DFT results

Crystal; Symmetry; Case; Theory; Average volume per atom [Å³/atom]
HfTiNbWN4; P2/m; -; PBE; 10.7
In4PAs3; Pmm2; -; LDA; 26.5
Sn2Ge2STe3; Cm; biaxial ε_∥ = +1%, (010) plane; PBE; 29.2
InGaN2; P3m1; P3m1 configuration, 12% heteroatomic pairs; LDA; 13.1